First-principles data

When Ge1 Pb2 Te3 (P-3m1) (under 2 GPa) is calculated with r2SCAN meta-GGA (remark: without LO-TO splitting), the top zone-centre optical mode is 146 cm-1.
We ran r2SCAN meta-GGA on K1 P1 S3 (Immm) and found that its volume is 26.5 Å³ per atom.
When Sc2O2Se (P-3m1) (-1% uniaxial strain along [0001]) is calculated with HSE06 hybrid DFT, the volume is 14.3 Å³ per atom.
When Ca2 Cd1 O6 W1 (R3) is calculated with CHGNet 0.3.0+D3(BJ) (machine-learned potential), the C44 is 30.11 GPa, the ν (Hill average) is 0.353, the longitudinal sound velocity v_l (polycrystalline) is 4.872 km s⁻¹, the isotropic aggregate V_S is 2.320 km s⁻¹ and the θ_D from elastic constants is 327.0 K.
When ordered Sr0.5Ca0.5S2 (P2/c) is calculated with r2SCAN meta-GGA, the volume is 24.8 Å³ per atom.
When H1 Te1 Y1 (P63/mmc) is calculated with PET-OMat-S (machine-learned potential), the wavenumber of the lowest-lying optical phonon at the Brillouin zone centre (negative if imaginary) is 92.71 cm-1.
We ran WC on Pb2 S3 Sr1 (P-3m1) and found that its m_h* (harmonic average over directions) is 0.263 mₑ.
We ran r2SCAN meta-GGA on ordered KTa0.5Nb0.5O3 (R3) and found that its volume is 15.2 Å³ per atom.